1. amorphous InGaZnO4 of low density (5.24 g/cm³), In atom (with a share of the trapped electrons; neighbours O at 2.16, 2.25, 2.30 and 2.39 Å; nearest metal In at 3.04 Å; 5.12 Å from the defect) at an O vacancy holding one H (charge -1; as H on metal; the missing O was bonded to 1 In, 1 Ga and 1 Zn; nearest metals Ga at 1.8 Å, Zn at 2.1 Å, In at 2.3 Å, Zn at 2.9 Å and Zn at 3.2 Å): r2SCAN (remark: such values missed their lab check, which had only other elements; a learned potential made the glass; it may ionize in a larger cell; metals trap two of the electrons, and in HSE06 such forms are almost never as stable as charge +1) ¹¹⁵In C_Q -190 MHz, ηQ 0.42